Calculated properties

Calculations on gaseous SnMe3(SMe) (name: (methanethiolato)trimethyltin) with G0W0@ωB97X-D3(BJ)//ωB97X-D3(BJ) yield a binding energy of occupied level 1 (counted from the highest, with levels of like energy grouped) of 8.6 eV.